Task: estimate the TASK result for a regular C-C bond near the interface of SiO2 with the (0001) and (000-1) faces of 4H-SiC (model 4) (interface 1 (SiO2 on the silicon face, (0001), of 4H-SiC), 1.1 Å into the 4H-SiC) (remark: one site in one model; a metastable level in HSE06; the defect moves or rebonds away from this site; the same calculation in HSE06 missed its lab check).
Answer: thermodynamic transition level ε(+2/+1) relative to the 4H-SiC valence band maximum 0.76 eV